## fluorine incorporated in place of oxygen in a low-density amorphous InGaZnO₄ network (mass density 4.75 g/cm³), charge -1, as a fluoride ion, with two electrons trapped near it, with F bonded to Ga at 1.86 Å, Zn at 2.15 Å
r2SCAN meta-GGA results
remark: a learned potential made the glass; in a larger cell the conduction band may take its electrons
maximum harmonic wavenumber ν̃_max of the defect atoms, host held fixed: 479 cm-1
net Bader charge of that fluorine atom: -0.80 e

## reaction of Al(CH₃)₃ with H₂O₂ to form Al(CH₃)₂(OOH) and CH₄ in the gas phase
transition-state theory with Eckart tunneling on r2SCAN-D4//ωB97X-D3(BJ) results
remark: the same calculation in ωB97M-V missed its lab check on rates; overstated, as the saddle lies below the reactants
log10(k_∞/cm³ molecule⁻¹ s⁻¹) at 100 °C: -10.5
log10(k_∞/cm³ molecule⁻¹ s⁻¹) at 200 °C: -11.1
log10(k_∞/cm³ molecule⁻¹ s⁻¹) at 300 °C: -11.5
log10(k_∞/cm³ molecule⁻¹ s⁻¹) at 400 °C: -11.7